ZnCd3Te3Se (space group R3m) was studied in PET-OMat-S (machine-learned potential), where its formation energy equals -0.49 eV per atom.

An atomically thin sheet of HfSe4Ta (space group P2/m) (1 layer) was studied in LDA (remark: doubtful: it includes the strain energy of another functional's geometry), where its formation energy equals -0.98 eV per atom.